{"compound": "hydroxylated (0001) surface of wurtzite ZnO with 5.6 bridging OH groups per nm²", "system": "surface Zn atom (bonded to 3 O, and to O of the adsorbate; 1.5 Å below the adsorbate-free surface's top heavy atom) beside the adsorbed product of the step O-Sn(iPr)(NMe2)2* + H2O → O-Sn(iPr)(NMe2)(OH)* + HNMe2 (earlier: Sn(iPr)(NMe2)3 binds at O-H and loses NMe2 as HNMe2), surface concentration Γ = 0.92 nm⁻²", "method": "HSE06 ΔSCF on r²SCAN+rVV10 geometries", "remark": "its lab check passed, but had no case like this; the slab has an unscreened polarization field; the slab's own field lowers the top's lines by roughly 0.2 eV against the substrate's; the product may have lower forms", "E_B(Zn 2p3/2) − E_B(substrate Zn 2p3/2) [eV]": -0.06}